{"formula": "galena (lead sulphide)", "case": "interstitial O atom", "xc": "r²SCAN+rVV10 with HSE06 band edges", "remark": "a further charge may be stable; a lower state may be missing; this method missed its lab check", "highest stable charge [e]": 0.00, "lowest stable charge [e]": -2}
{"formula": "tetragonal ordered Mg₀.₅Zn₀.₅Se", "sg": "P-4m2, No. 115", "case": "substitutional Zr on the Mg site, atomically ordered alloy", "xc": "HSE06 hybrid DFT", "zero phonon line (hole capture at charge +1) [eV]": 1.53, "relaxation energy (hole capture at charge +1) [eV]": 0.40, "mean phonon energy (hole capture at charge +1) [meV]": 26, "lower bound on the Huang Rhys factor (hole capture at charge +1)": 15.3, "classical barrier to nonradiative capture (hole capture at charge +1) [eV]": 0.80, "emission peak if radiative (hole capture at charge +1) [eV]": 1.13}
{"formula": "α-cristobalite SiO₂(101) slab with single (Q3) silanols at a coverage of 4.9 nm⁻²", "case": "Sb atom (in C4H10O2Sb; bonded to 2 O, and to O of the surface) of the adsorbed product of the step O-H* + Sb(OEt)3 → O-Sb(OEt)2* + EtOH, areal coverage of 0.61 per square nanometer", "xc": "HSE06 ΔSCF on r²SCAN+rVV10 geometries", "remark": "its lab check passed, but had no case like this; its calibration, in a metal, may not carry over; the product may have lower forms; less sure, as electrons probably drifted into a level that the hole pulls down", "core-level Sb 3d5/2 binding energy (from the vacuum level of the adsorbate-free surface, calibrated to one measured line) [eV]": 536.27}
{"formula": "clean W(110)", "case": "one impact of a neutral 50 eV Ar atom, 75° off normal, 0 K slab, initial line of flight 1.83 and 1.43 Å from two W atoms of the top layer, depth z positive into the slab from the outermost host atom", "xc": "r²SCAN molecular dynamics", "remark": "one trajectory, not a mean", "kinetic energy of the slab (at 0.8 fs) [eV]": 0.00, "kinetic energy of the slab (at 5 fs) [eV]": 0.00, "kinetic energy of the slab (at 9.2 fs) [eV]": 0.00, "kinetic energy of the slab (at 13.4 fs) [eV]": 0.00, "kinetic energy of the slab (at 17.6 fs) [eV]": 0.00, "kinetic energy of the slab (at 21.8 fs) [eV]": 0.00}
{"formula": "cubic cobalt monoaluminide (CoAl)", "sg": "Pm-3m, No. 221", "case": "(211) surface plane, slab thickness 16.1 Å, 1×1 surface unit cell, geometry optimized, interplanar distance at the cut 1.15 Å, mixed Co/Al termination on both faces", "xc": "r2SCAN meta-GGA", "work function [eV]": 4.45}
{"formula": "diffusion of the interstitial H in bulk NiAl", "xc": "RPBE", "remark": "the same calculation in r2SCAN missed its lab check", "migration barrier [eV]": 0.50}
{"formula": "hydroxylated monoclinic HfO2(-111), with 2.3 terminal OH and 2.3 bridging OH per nm²", "case": "gain peak (mostly the O-H stretch of hydrogen-bonded OH bonded to two Hf) in the infrared difference spectrum (after less before, reacting groups only, field normal to the surface, 20 cm-1 line width) of the step O-H* + RuCp2 → O-Ru(C5H5)* + CpH, 1.3 nm² cell", "xc": "r²SCAN+rVV10", "remark": "such values missed their lab check in r2SCAN+rVV10; the product may have lower forms", "harmonic wavenumber [cm-1]": 3275}
{"formula": "amorphous phase of In-Ga-Zn-O with 2:3:1 cation stoichiometry", "case": "O atom (neighbours Ga at 1.87 Å (which has 4 O), Zn at 1.89 Å (4 O), In at 2.15 Å (6 O), In at 2.20 Å (6 O); 3.97 Å from the defect) at an O vacancy (charge 0; the missing O was bonded to 1 In and 2 Ga; nearest metals In at 1.3 Å, Ga at 1.8 Å, Ga at 2.4 Å, In at 3.3 Å and Zn at 3.5 Å), 1 eV smearing, energy calibration from the experimental ZnO peak position", "xc": "LAK with a full core hole on r²SCAN geometries", "remark": "not checked against measurements; a learned potential made the glass", "peak cross-section of the O K-edge absorption (1st of 2 peaks) [Mb]": 0.96, "peak cross-section of the O K-edge absorption (2nd of 2 peaks) [Mb]": 0.72}
{"formula": "pseudomorphic Si₀.₅Ge₀.₅/Si(001)", "case": "Si atom (bonded to 3 Si at 2.35 to 2.48 Å; 2.1 Å from the defect's centre; 2.4 Å into the Si from the interface) at a Si vacancy (charge 0; 3.4 Å into the Si from the interface) in a stack", "xc": "r²SCAN ΔSCF on HSE06 geometries", "remark": "atoms' shifts narrowly missed their lab check; one small model of the interface; the frozen core made Si's shifts 12% too large in test molecules", "core-level Si 2p binding-energy shift (relative to the same atom without the defect) [eV]": -0.12}
{"formula": "polar Pca2₁ phase of HfO₂ with 6.25 cat.% Sr and compensating vacancies on 3.12% of O sites", "case": "0% biaxially strained (111) film, disorder represented by a single Hf₃₀Sr₂O₆₂ SQS, concerted polarization flip, polar and spacer layers exchanging roles", "xc": "HSE06 on r²SCAN+rVV10 geometries", "calculated band gap (at the transition state) [eV]": 5.67}
{"formula": "wurtzite cadmium(II) selenide", "case": "substitutional Pd on the Cd site, under the most favourable growth conditions for the dopant, Δμ_Pd = -0.26 eV and Δμ_Cd = -0.95 eV relative to the elemental phases", "xc": "r²SCAN+rVV10 with HSE06 band edges", "remark": "not checked against measurements", "formation energy with Fermi level at valence band top (charge +2) [eV]": 1.59, "formation energy with Fermi level at valence band top (charge +1) [eV]": 1.28, "formation energy with Fermi level at valence band top (charge 0) [eV]": 1.74, "formation energy with Fermi level at valence band top (charge -1) [eV]": 3.02, "formation energy with Fermi level at valence band top (charge -2) [eV]": 5.26, "formation energy with Fermi level in mid gap [eV]": 1.74}
{"formula": "rocksalt magnesium monoxide", "case": "H–F complex (Hᵢ–F_O), charge +1, spin 1/2, about C3v symmetry, nucleus: O with 1 H at 1.92 Å and 6 Mg at 2.08 to 2.16 Å, 1.92 Å from the atom with the most spin, mean of 3 alike", "xc": "DD-PBE0 on HSE06 geometries", "remark": "this charge is never the stable one", "isotropic ¹⁷O hyperfine coupling a [MHz]": -81.2, "axial ¹⁷O hyperfine coupling b (A∥ = a + 2b) [MHz]": -22.0, "quadrupole coupling eQVzz/h of ¹⁷O [MHz]": -0.95, "net spin on the atom (in its Voronoi cell) [electrons]": 0.128}
{"formula": "polar Pca2₁ phase of ZrO₂ with 6.25 cat.% Sn", "case": "(111) film, +2% biaxial strain, Zr₃₀Sn₂O₆₄ SQS cell, single domain, axis 1 = long axis, axis 3 ∥ P (fluorite reference)", "xc": "DFT-LDA", "remark": "not checked against measurements", "elastic constant C44 [GPa]": 80, "elastic constant C55 [GPa]": 66, "elastic constant C66 [GPa]": 109}
{"formula": "outward diffusion of O at the TiN(100) surface", "case": "oxygen at 1.4 atoms per nm², moving from its lowest energy minimum at depths of 2.15 to 4.3 Å to its lowest at depths up to 2.15 Å", "xc": "RPBE on rescaled rev-vdW-DF2 geometries", "remark": "not checked against measurements", "overall barrier (without zero-point energy) [eV]": 1.87}
{"formula": "gaseous NiOBr", "case": "name: bromooxonickel", "xc": "G0W0@ωB97X-D3(BJ)//ωB97X-D3(BJ)", "remark": "not checked against measurements", "binding energy of occupied level 7 (counted from the highest, with levels of like energy grouped) [eV]": 12.1, "binding energy of occupied level 8 (counted from the highest, with levels of like energy grouped) [eV]": 12.6, "binding energy of occupied level 9 (counted from the highest, with levels of like energy grouped) [eV]": 12.8, "binding energy of occupied level 10 (counted from the highest, with levels of like energy grouped) [eV]": 13.0, "binding energy of occupied level 11 (counted from the highest, with levels of like energy grouped) [eV]": 13.2, "binding energy of occupied level 12 (counted from the highest, with levels of like energy grouped) [eV]": 13.5}
{"formula": "hexagonal La2O3", "sg": "P-3m1", "case": "Cu on La's site, charge +1, spin 1/2, about C1 symmetry, nucleus: La with 7 O at 2.26 to 2.80 Å, 2.75 Å from the atom with the most spin", "xc": "HSE06 hybrid DFT", "remark": "a lower, rearranged state exists; the isotropic part lacks core polarization", "isotropic ¹³⁹La hyperfine coupling a [MHz]": -13.3, "axial ¹³⁹La hyperfine coupling b (A∥ = a + 2b) [MHz]": -1.50}
{"formula": "amorphous Hf2Si2O5N2", "case": "one triplet O2 molecule", "xc": "rev-vdW-DF2 on r²SCAN+rVV10 geometries", "remark": "not checked against measurements; a learned potential made the glass; the search can miss sites where the gas takes an electron or reacts; for the intact gas, which may also react with the glass; may be too low, as a cell with no path isn't counted; in some cells what the saddle joins is unconfirmed, or the gas is partly an ion, which semilocal DFT favours, or some of the gas's spin passes to the glass, or the top is approximate, as no saddle converged", "barrier to permeation (highest point of the easiest path through the glass, relative to the free gas, median over 4 cells) [eV]": 2.29, "barrier to diffusion (highest point of the easiest path through the glass, relative to the lowest site, median over 4 cells) [eV]": 2.43}
{"formula": "bare In0.5Ga0.5As(110)", "case": "O atom (bonded to H and O, and to Ga of the surface) of intact adsorbed H2O2, coverage 0.69 per nm²", "xc": "HSE06 ΔSCF on r²SCAN+rVV10 geometries", "remark": "not checked against measurements; the alloy is an ordered stand-in; at best metastable, as a reacted form is lower; less sure, as electrons probably drifted into a level that the hole pulls down", "core-level O 1s binding-energy shift (relative to O bonded to H and O in gaseous H2O2) [eV]": -2.02}
{"formula": "CH₃NHCH adsorbed on the Co/Si-terminated CoSi₂(110) surface", "xc": "r²SCAN+rVV10//rev-vdW-DF2", "remark": "the same calculation in rev-vdW-DF2 missed its lab check", "formation energy (against CH4(g), NH3(g) and H2(g)) [eV]": 1.56}
{"formula": "a-In-Ga-O (cation ratio In:Ga = 2:1)", "case": "O atom (neighbours Ga at 1.86 Å (which has 3 O), In at 2.06 Å (5 O), In at 2.11 Å (5 O); 2.39 Å from the defect) at an O vacancy (charge 0; the missing O was bonded to 2 In and 1 Ga; nearest metals Ga at 1.6 Å, In at 1.9 Å, In at 2.6 Å, Ga at 3.1 Å and In at 3.6 Å)", "xc": "HSE06 ΔSCF on r²SCAN geometries", "remark": "not checked against measurements; a learned potential made the glass", "core-level O 1s binding-energy shift (relative to its element's mean in the defect-free film) [eV]": -0.26}
{"formula": "ZrSiO4", "sg": "I41/amd", "case": "N on O's site next to P on Si's site, charge -1, spin 1/2, about C1 symmetry, nucleus: P with 3 O at 1.55 to 1.57 Å and 1 N at 1.56 Å, part of the defect, 3.68 Å from the atom with the most spin", "xc": "DD-PBE0 on HSE06 geometries", "remark": "this charge is never the stable one", "net spin on the atom (in its Voronoi cell) [electrons]": 0.006}
{"formula": "ZrCl₄ on Ge(111) terminated by one Cl atom per surface Ge atom", "case": "coverage 0.80 × 10¹⁴ cm⁻², molecular state", "xc": "HSE06-D3//r²SCAN+rVV10", "remark": "not checked against measurements", "adsorption energy (negative if bound) [eV]": -0.44}
{"formula": "bilayer of α-In2Se3-type Al2Se3 (fourfold side down) midway between AbBcA BcCaB and AbBcA CaAbC stacking", "case": "stacking listed bottom to top, anions in uppercase", "xc": "r²SCAN+rVV10", "remark": "not checked against measurements; rough, as the gap is nearly or fully closed", "energy relative to AbBcA BcCaB stacking [meV per unit cell]": 14.95, "interlayer spacing between the facing atomic planes [Å]": 3.471, "electrostatic potential step (vacuum above minus below) [mV]": -3818.3}
{"formula": "clean (-111)-oriented monoclinic ZrO₂ surface", "case": "Al atom (bonded to 3 Cl, and to O of the surface) of intact adsorbed AlCl3, areal coverage of 0.75 per square nanometer", "xc": "r²SCAN on r²SCAN+rVV10 geometries", "remark": "at best metastable, as a reacted form is lower", "Bader charge of Al (ground state) [e]": 2.41, "Bader charge of Al (with the core hole, counting its charge) [e]": 2.65, "adsorbate's gain of Bader electrons with the core hole (which overstates the charge transfer)": 0.23}